Calculated properties

* BAl₂N₃ in P3m1, under an applied pressure of 3 GPa: PET-OMAD-S (machine-learned potential) average volume per atom 8.9 Å³/atom
* ordered GaSe₀.₂₅S₀.₇₅ in P3m1, biaxial ε_∥ = +1.5%, (0001) plane: PBE+D3(BJ) cell length a 3.687 Å, cell length c 15.42 Å, crystallographic density D_x 4.152 g cm⁻³, mean nearest-neighbour (NN) spacing 2.390 Å, distance from sulfur to the closest atom in its first coordination shell 2.369 Å, distance from S to its farthest first-shell neighbor 2.371 Å